Simulation summary

crystal	system	theory	remark	gain of s electrons in the atom's sphere (relative to the same atom without the defect)
a-InGaZnO4 at a low density of 4.75 g/cm³	In atom (with a share of the trapped electrons; neighbours O at 2.15 and 2.28 Å; nearest metal In at 3.42 Å; 3.87 Å from the defect) at an O vacancy holding one H (charge -1; as H on metal; the missing O was bonded to 1 Ga and 2 Zn; nearest metals Ga at 1.8 Å, Zn at 2.3 Å, Zn at 2.7 Å, In at 3.1 Å and Ga at 3.8 Å)	r2SCAN meta-GGA	a learned potential made the glass; metals trap two of the electrons, and in HSE06 such forms are almost never as stable as charge +1	0.40